Calculated properties

SrLaO4 (Cm), +0.75% biaxial strain in the (100) plane; r²SCAN; unit-cell parameter a 6.942 Å; cell length b 4.125 Å; c 6.861 Å; density 4.948 g/cm³; mean distance to the closest neighbouring atom 2.020 Å; longest O bond length in the first coordination shell 2.611 Å